Calculated properties

DFT (PBEsol) gives the (010) surface plane of ordered Sn$_{0.5}$Si$_{0.5}$O$_2$ (Pc, monoclinic) (16.0-Å-thick slab) an electron affinity (EA) of 5.61 eV.
DFT (PBE) predicts that the (001) surface of alpha-PbF2 (Pnma) (11.7 Å film) has an electron affinity (EA) of 2.15 eV.
DFT-LDA predicts that the (100) surface plane of AlB$_2$N$_3$ (Imm2, orthorhombic) (8.2-Å-thick slab) has an electron affinity (EA) of 3.61 eV.
HSE06@PBE gives the (001) surface plane of alpha-cristobalite SiO$_2$ (7.0-Å-thick slab) an electron affinity (EA) of 3.97 eV. As measured, SiO2 (phase not stated) has an electron affinity of 0.9 eV.
HSE06@PBE gives the (11-20) surface plane of ordered In$_{0.5}$Ga$_{0.5}$P (P3m1, trigonal) (6.0-Å-thick slab) an electron affinity (EA) of 4.22 eV.
DFT-LDA predicts that a two-dimensional (2D) nanosheet of AsPTe$_3$ has an electron affinity (EA) of 4.09 eV.
PBE+D3 predicts that a slab model of the (10-10) surface of GaN (≈14 Å thick, Ga → In substitution at the outermost Ga sites) has an electron affinity (EA) of 3.94 eV.
r2SCAN meta-GGA gives the (0001) surface plane of β-Si$_3$N$_4$ (7.3-Å-thick slab) an electron affinity (EA) of 3.64 eV. As measured, Si3N4 (amorphous) has an electron affinity of 2.1 eV.